## polar orthorhombic (Pca21) Hf0.5Zr0.5O2 with Ti on 12.5% of the cation sites, clamped to the polar phase's (111) plane at 0% biaxial strain, in its own lowest orientation, one quasi-random Hf14Zr14Ti4O64 cell
r²SCAN+rVV10 results
effective coordination number of Ti: 6.0
mean bond length of Ti: 2.011 Å
effective coordination number of Hf: 6.7
mean bond length of Hf: 2.126 Å
effective coordination number of Zr: 6.7
mean bond length of Zr: 2.139 Å